Calculated properties

Task: estimate the r²SCAN result for Mg2NiGa in F-43m.
Answer: energy width ΔE of the transparent range above the lowest plasmon resonance 0.00 eV, width of the energy window where the principal components of Re ε differ in sign 0.00 eV, chroma C* 5, CIELAB lightness 83, CIELAB a* -5 and b* color value (+ yellow, − blue) 2